Calculations on gaseous InBrI (name: bromoiodoindium) with ωB97X-D3(BJ) yield a stockholder (Hirshfeld) charge on In of 0.40 e, a stockholder (Hirshfeld) charge on Br of -0.24 e, a stockholder (Hirshfeld) charge on I of -0.16 e, a spin population (Hirshfeld) of the indium atom of 0.60, a spin population (Hirshfeld) of the bromine atom of 0.17 and a spin population (Hirshfeld) of the iodine atom of 0.23.
Calculations on gaseous InFCl⁺ (singlet, cation of: chlorofluoroindium) with ωB97X-D3(BJ) yield a stockholder (Hirshfeld) charge on In of 1.20 e, a stockholder (Hirshfeld) charge on F of -0.22 e and a stockholder (Hirshfeld) charge on Cl of 0.02 e.
Calculations on gaseous InCpMe⁺ (singlet, cation of: (cyclopentadienyl)(methyl)indium) with ωB97X-D3(BJ) yield a stockholder (Hirshfeld) charge on In of 0.74 e, a charge on the Cp moiety from Hirshfeld population analysis of 0.21 e and a Hirshfeld charge of the methyl ligand of 0.05 e.
With ωB97X-D3(BJ), we obtain for gaseous In(vinyl)⁻ (doublet, anion of: vinylindium) a stockholder (Hirshfeld) charge on In of -0.50 e, a Hirshfeld charge of the vinyl ligand of -0.50 e, a spin population (Hirshfeld) of the indium atom of 0.89 and a vinyl ligand spin population (Hirshfeld analysis) of 0.11.
Calculations on gaseous InCl3(OH2)⁺ (doublet, cation of: aquatrichloroindium) with ωB97X-D3(BJ) yield a stockholder (Hirshfeld) charge on In of 0.74 e, a Hirshfeld q_min(Cl) of -0.12 e, a maximum Hirshfeld partial charge among the Cl atoms of 0.04 e, a Hirshfeld charge on the aqua ligand of 0.31 e, a spin population (Hirshfeld) of the indium atom of 0.01 and a minimum Cl atomic spin population (Hirshfeld) of 0.00.
With ωB97X-D3(BJ), we obtain for gaseous InH2(NH3)⁺ (singlet, cation of: amminedihydridoindium) a stockholder (Hirshfeld) charge on In of 0.78 e, a Hirshfeld net atomic charge of each hydrogen atom bonded only to the central indium atom of -0.06 e and a Hirshfeld charge on the NH3 ligand of 0.35 e.
With ωB97X-D3(BJ), we obtain for gaseous InEt(hmds)⁻ (singlet, anion of: (bis(trimethylsilyl)amido)(ethyl)indium) a stockholder (Hirshfeld) charge on In of 0.05 e, a net Hirshfeld charge on the Et ligand of -0.38 e and a Hirshfeld charge on the bis(trimethylsilyl)amido ligand of -0.66 e.
Calculations on gaseous InI2⁺ (singlet, cation of: indium diiodide) with ωB97X-D3(BJ) yield a stockholder (Hirshfeld) charge on In of 0.73 e and a partial charge per I atom (Hirshfeld) of 0.14 e.
Calculations on gaseous InMe2Br⁺ (doublet, cation of: bromodimethylindium) with ωB97X-D3(BJ) yield a stockholder (Hirshfeld) charge on In of 0.78 e, a Hirshfeld charge q of the least positively charged methyl ligand of 0.05 e, a most positive methyl ligand charge (Hirshfeld) of 0.23 e, a stockholder (Hirshfeld) charge on Br of -0.05 e, a spin population (Hirshfeld) of the indium atom of 0.12 and a minimum stockholder (Hirshfeld) spin population summed over the atoms of one methyl ligand of 0.08.
With ωB97X-D3(BJ), we obtain for gaseous InMe(OH2) (name: aqua(methyl)indium) a stockholder (Hirshfeld) charge on In of 0.20 e, a Hirshfeld charge of the methyl ligand of -0.32 e and a Hirshfeld charge on the aqua ligand of 0.12 e.
With ωB97X-D3(BJ), we obtain for gaseous InCl2I (name: dichloroiodoindium) a stockholder (Hirshfeld) charge on In of 0.58 e, a partial charge per Cl atom (Hirshfeld) of -0.24 e and a stockholder (Hirshfeld) charge on I of -0.11 e.
With ωB97X-D3(BJ), we obtain for gaseous InFBr2⁻ (doublet, anion of: dibromofluoroindium) a stockholder (Hirshfeld) charge on In of 0.25 e, a stockholder (Hirshfeld) charge on F of -0.44 e, a partial charge per Br atom (Hirshfeld) of -0.41 e, a spin population (Hirshfeld) of the indium atom of 0.68, a spin population (Hirshfeld) of the fluorine atom of 0.07 and a Hirshfeld ρs per Br atom of 0.13.
With ωB97X-D3(BJ), we obtain for gaseous In(vinyl)2⁻ (singlet, anion of: divinylindium) a stockholder (Hirshfeld) charge on In of -0.07 e and a Hirshfeld charge on each vinyl ligand of -0.46 e.
Calculations on gaseous InH(NEtMe)⁻ (singlet, anion of: (ethylmethylamido)hydridoindium) with ωB97X-D3(BJ) yield a stockholder (Hirshfeld) charge on In of -0.19 e, a Hirshfeld (stockholder) charge of the terminal H directly attached to the central In of -0.28 e and a Hirshfeld charge on the NEtMe ligand of -0.53 e.
With ωB97X-D3(BJ), we obtain for gaseous In(SiH3) (name: (silyl)indium) a stockholder (Hirshfeld) charge on In of 0.24 e and a Hirshfeld charge on SiH3 of -0.24 e.
With ωB97X-D3(BJ), we obtain for gaseous InF2(NH2)⁺ (doublet, cation of: amidodifluoroindium) a stockholder (Hirshfeld) charge on In of 1.13 e, a partial charge per F atom (Hirshfeld) of -0.26 e, a Hirshfeld partial charge on the amido ligand of 0.40 e, a spin population (Hirshfeld) of the indium atom of 0.04, a Hirshfeld ρs per F atom of 0.00 and a Hirshfeld spin population ρs(amido) of 0.97.
With ωB97X-D3(BJ), we obtain for gaseous InH2(iPr) (name: dihydrido(isopropyl)indium) a stockholder (Hirshfeld) charge on In of 0.47 e, a Hirshfeld net atomic charge of each hydrogen atom bonded only to the central indium atom of -0.16 e and a Hirshfeld (stockholder) charge of the propan-2-yl group of -0.15 e.
Calculations on gaseous InH3(AsH3)⁺ (doublet, in loosely held pieces, cation of: (arsine)trihydridoindium) with ωB97X-D3(BJ) yield a stockholder (Hirshfeld) charge on In of 0.55 e and a spin population (Hirshfeld) of the indium atom of 0.69.
Calculations on gaseous InMe(NMe2)2 (name: bis(dimethylamido)(methyl)indium) with ωB97X-D3(BJ) yield a stockholder (Hirshfeld) charge on In of 0.63 e, a Hirshfeld charge of the methyl ligand of -0.16 e and a sum of Hirshfeld atomic charges within each NMe2 ligand of -0.24 e.
Calculations on gaseous InMe(NMe2) (name: (dimethylamido)(methyl)indium) with ωB97X-D3(BJ) yield a stockholder (Hirshfeld) charge on In of 0.39 e, a Hirshfeld charge of the methyl ligand of -0.15 e, a Hirshfeld partial charge of the N(CH3)2 ligand of -0.24 e, a spin population (Hirshfeld) of the indium atom of 0.71, a Hirshfeld spin on the Me ligand of 0.20 and a Hirshfeld spin population on the dimethylamido ligand of 0.09.
With ωB97X-D3(BJ), we obtain for gaseous InH3(SMe2) (name: (dimethyl sulfide)trihydridoindium) a stockholder (Hirshfeld) charge on In of 0.25 e, a lowest net charge from Hirshfeld population analysis on any single-atom H ligand of the central In of -0.18 e, a maximum Hirshfeld charge q of an individual terminal H on the central In atom of -0.17 e and a Hirshfeld charge on the dimethyl sulfide ligand of 0.27 e.
With ωB97X-D3(BJ), we obtain for gaseous InMe2(OiPr)⁻ (doublet, anion of: isopropoxodimethylindium) a stockholder (Hirshfeld) charge on In of 0.19 e, a Hirshfeld charge q of the least positively charged methyl ligand of -0.34 e, a most positive methyl ligand charge (Hirshfeld) of -0.33 e, a Hirshfeld charge q(OiPr) of -0.52 e, a spin population (Hirshfeld) of the indium atom of 0.71 and a Hirshfeld spin on each CH₃ ligand of 0.11.
Calculations on gaseous InBr3(OMe2)⁻ (doublet, in loosely held pieces, anion of: tribromo(dimethyl ether)indium) with ωB97X-D3(BJ) yield a stockholder (Hirshfeld) charge on In of 0.21 e, a Hirshfeld q_min(Br) of -0.39 e, a maximum Hirshfeld partial charge among the Br atoms of -0.37 e, a spin population (Hirshfeld) of the indium atom of 0.62 and a Hirshfeld ρs per Br atom of 0.12.
With ωB97X-D3(BJ), we obtain for gaseous InMe2(tBu)⁺ (doublet, cation of: (tert-butyl)dimethylindium) a stockholder (Hirshfeld) charge on In of 0.74 e, a sum of Hirshfeld atomic charges within each CH3 ligand of -0.04 e, a sum of Hirshfeld atomic charges over the CMe₃ group of 0.34 e, a spin population (Hirshfeld) of the indium atom of 0.14, a Hirshfeld spin on each CH₃ ligand of 0.04 and a Hirshfeld spin population on the tert-butyl ligand of 0.79.